NbMoW (#74) / DFT (LDA) / electronic density of states near the Fermi level (within about 0.2 eV) 1.214 states/eV per atom
ScTaAl4 (F-43m) / DFT-PBEsol / electronic density of states near the Fermi level (within about 0.2 eV) 0.278 states/eV per atom / G_H 98.21 GPa / Hill-averaged Young's modulus 233.0 GPa / elastic stiffness c11 265.2 GPa / elastic stiffness c12 53.01 GPa / elastic stiffness c44 93.29 GPa
WMoRu5Rh (Amm2) / DFT-HSE06 / electronic density of states near the Fermi level (within about 0.2 eV) 0.561 states/eV per atom
Au2In3Sb (#160) / DFT-HSE06 / electronic density of states near the Fermi level (within about 0.2 eV) 0.303 states/eV per atom
Co2HfGa (#123), +3% (001) biaxial strain, out-of-plane dimension fixed / r2SCAN-L / electronic density of states near the Fermi level (within about 0.2 eV) 0.885 states/eV per atom / mean magnitude of the group velocity on the Fermi surface 2.487 10⁵ m/s / E(ε) − E(0) 25.18 meV atom⁻¹ / mean in-plane stress σ_∥ (positive = tensile) 10.16 GPa
B4N2PAs (#156), +0.75% shear deformation between [11-20] and [0001] / DFT-PBEsol / electronic density of states near the Fermi level (within about 0.2 eV) 0.086 states/eV per atom / E(ε) − E(0) 0.232 meV atom⁻¹ / shear stress 1.087 GPa
YTi2Fe3 (#123) / DFT-HSE06 / electronic density of states near the Fermi level (within about 0.2 eV) 0.245 states/eV per atom / G_H 103.5 GPa / Hill-averaged Young's modulus 255.3 GPa / elastic stiffness c11 332.7 GPa / elastic stiffness c12 73.79 GPa / elastic stiffness c13 72.50 GPa
Sc4PAsBi2 (#10), +3.6% shear deformation between [010] and [001] / DFT-PBEsol / electronic density of states near the Fermi level (within about 0.2 eV) 0.390 states/eV per atom / E(ε) − E(0) 3.831 meV atom⁻¹ / shear stress 1.539 GPa
TaRhNi2 (#119) / DFT-r2SCAN / electronic density of states near the Fermi level (within about 0.2 eV) 0.719 states/eV per atom / mean magnitude of the group velocity on the Fermi surface 2.989 10⁵ m/s / ħω_p (directional average) 4.221 eV / unscreened plasma energy in the basal plane 4.226 eV / Drude ħω_p (c-axis component) 4.208 eV / bulk resistivity × MFP, directional mean 11.36 10⁻¹⁶ Ω m²
Ga4BP4Sb (#160), at 6 GPa / DFT-r2SCAN / electronic density of states near the Fermi level (within about 0.2 eV) 0.108 states/eV per atom
Hf3ZrC2N2 (#99) / DFT-r2SCAN / electronic density of states near the Fermi level (within about 0.2 eV) 0.188 states/eV per atom
Rh3IrAl4 (#123) / WC / electronic density of states near the Fermi level (within about 0.2 eV) 0.311 states/eV per atom